Task: estimate the r2SCAN result for the (100) surface of TiGeSi (space group C2/c) (10.6 Å film).
Answer: specific surface energy 1.67 J/m^2

Q: What does r2SCAN give for a (001)-oriented surface of MnP-type CrP (space group Pnma, #62) (film 11.9 angstroms in thickness) (remark: doubtful: it includes the strain energy of another functional's geometry)?
A: The specific surface energy is 1.46 J/m^2.

Q: What does PBEsol+D3 give for a (0001)-oriented surface of GaAs (space group R-3m, #166) (film 20.0 angstroms in thickness) (remark: doubtful: it includes the strain energy of another functional's geometry)?
A: The specific surface energy is 1.45 J/m^2.
Experimentally, GaAs (zinc-blende, F-43m) has a surface energy of 0.86 J/m² ((110) face).

Task: estimate the PBE result for the (010) surface of fergusonite YNbO4 (space group C2/c) (5.5 Å film) (remark: doubtful: it includes the strain energy of another functional's geometry).
Answer: specific surface energy 1.16 J/m^2

Task: estimate the LDA result for a (100)-oriented surface of Mn2GaSi (space group Pmn21, #31) (film 7.7 angstroms in thickness) (remark: doubtful: it includes the strain energy of another functional's geometry).
Answer: specific surface energy 1.93 J/m^2

Task: estimate the PET-OMAD-S (machine-learned potential) result for the (100) surface of TaTe4 (space group P4/mcc) (13.0 Å film).
Answer: specific surface energy 0.10 J/m^2

Q: What does PBE give for a (110)-oriented surface of ordered Ta0.5Nb0.5Ru (space group P4/mmm, #123) (film 6.5 angstroms in thickness)?
A: The specific surface energy is 2.35 J/m^2.

Task: estimate the r2SCAN result for the (001) surface of AgReO4 (space group I41/a) (11.6 Å film).
Answer: specific surface energy 0.29 J/m^2

Q: What does PBE give for a (100)-oriented surface of ordered PtGe0.5Si0.5 (space group Pmn21, #31) (film 3.7 angstroms in thickness)?
A: The specific surface energy is 0.86 J/m^2.

Task: estimate the PBEsol result for a (100)-oriented surface of Cu2GaBS4 (space group I-4, #82) (film 7.6 angstroms in thickness).
Answer: specific surface energy 1.12 J/m^2

Q: What does vdW-DF2 give for a (110)-oriented surface of TiWSi4 (space group F222, #22) (film 6.1 angstroms in thickness) (remark: doubtful: it includes the strain energy of another functional's geometry)?
A: The specific surface energy is 1.88 J/m^2.

Q: What does r2SCAN+D3(BJ) give for a (11-20)-oriented surface of ordered Cd0.6Zn0.4S0.6Se0.4 (space group R3m, #160) (film 4.0 angstroms in thickness) (remark: doubtful: it includes the strain energy of another functional's geometry)?
A: The specific surface energy is 0.45 J/m^2.

Q: What does r2SCAN give for a (110)-oriented surface of CuP2 (space group P21/c, #14) (film 3.5 angstroms in thickness)?
A: The specific surface energy is 0.84 J/m^2.

Q: What does PET-MAD-S 1.6+D3(BJ) (machine-learned potential) give for a (110)-oriented surface of rutile TiO2 (space group P42/mnm, #136) (film 6.4 angstroms in thickness)?
A: The specific surface energy is 0.75 J/m^2.
Measurements on TiO2 (rutile, P42/mnm) find a mean surface energy of 2.2 J/m² (anhydrous surface).

Task: estimate the r2SCAN result for a (100)-oriented surface of NbPSe (space group Immm, #71) (film 6.9 angstroms in thickness) (remark: doubtful: it includes the strain energy of another functional's geometry).
Answer: specific surface energy 1.19 J/m^2

Task: estimate the PBE result for the (10-10) surface of ScInGa2O6 (space group P-3m1) (5.7 Å film) (remark: doubtful: it includes the strain energy of another functional's geometry).
Answer: specific surface energy 0.75 J/m^2

Task: estimate the PBE+D3(BJ) result for the (110) surface of chalcopyrite CuInSe2 (space group I-42d) (10.2 Å film) (remark: doubtful: it includes the strain energy of another functional's geometry).
Answer: specific surface energy 0.57 J/m^2

Task: estimate the PBEsol result for the (11-20) surface of PtSeTe (space group P3m1) (3.9 Å film).
Answer: specific surface energy 0.71 J/m^2

Q: What does LDA give for a (11-20)-oriented surface of GaAlNP (space group P3m1, #156) (film 7.1 angstroms in thickness) (remark: doubtful: it includes the strain energy of another functional's geometry)?
A: The specific surface energy is 0.61 J/m^2.

Q: What does PET-MAD-S 1.6 (machine-learned potential) give for a (110)-oriented surface of β-Zn2V2O7 (film 5.0 angstroms in thickness)?
A: The specific surface energy is 0.46 J/m^2.

Task: estimate the PET-OMAD-S+D3(BJ) (machine-learned potential) result for a (100)-oriented surface of AlB2N3 (space group Imm2, #44) (film 8.2 angstroms in thickness).
Answer: specific surface energy 2.25 J/m^2

Q: What does PBE give for a (001)-oriented surface of TaNb2C3 (space group I4/mmm, #139) (film 20.0 angstroms in thickness) (remark: doubtful: it includes the strain energy of another functional's geometry)?
A: The specific surface energy is 1.43 J/m^2.

Q: What does PBE give for a (001)-oriented surface of KNaTe (space group Pnma, #62) (film 18.7 angstroms in thickness)?
A: The specific surface energy is 0.27 J/m^2.

Q: What does MACE-MPA-0 (machine-learned potential) give for a (100)-oriented surface of Zn3O2S (space group Imm2, #44) (film 3.5 angstroms in thickness)?
A: The specific surface energy is 0.42 J/m^2.

Q: What does r2SCAN give for a (0001)-oriented surface of hexagonal La2O3 (space group P-3m1, #164) (film 6.2 angstroms in thickness)?
A: The specific surface energy is 0.80 J/m^2.

Q: What does EAM (force field) give for a (11-20)-oriented surface of NiFe (space group R-3m, #166) (film 7.5 angstroms in thickness)?
A: The specific surface energy is 1.85 J/m^2.

Task: estimate the PBEsol result for a (001)-oriented surface of tetragonal ZnP2 (film 13.8 angstroms in thickness).
Answer: specific surface energy 0.60 J/m^2

Q: What does PBE give for the (0001) surface of dhcp Al (space group P63/mmc) (4.7 Å film)?
A: The specific surface energy is 0.75 J/m^2.
When Al (phase not stated) is measured, the mean surface energy is 1.08 J/m² (at melting point).

Task: estimate the SevenNet-0 (machine-learned potential) result for the (11-20) surface of ScAlN2 (space group P3m1) (5.0 Å film).
Answer: specific surface energy 1.40 J/m^2

Q: What does PBE+D3(BJ) give for a (110)-oriented surface of zinc-blende AlAs (film 4.0 angstroms in thickness) (remark: doubtful: it includes the strain energy of another functional's geometry)?
A: The specific surface energy is 0.81 J/m^2.

Task: estimate the PET-OMAD-S (machine-learned potential) result for a (001)-oriented surface of TiCu2 (space group Cmcm, #63) (film 6.5 angstroms in thickness).
Answer: specific surface energy 1.70 J/m^2

Q: What does SCAN give for a (110)-oriented surface of ordered Sc0.5Ga0.25Al0.25N (space group P4/mmm, #123) (film 10.8 angstroms in thickness) (remark: doubtful: it includes the strain energy of another functional's geometry)?
A: The specific surface energy is 1.06 J/m^2.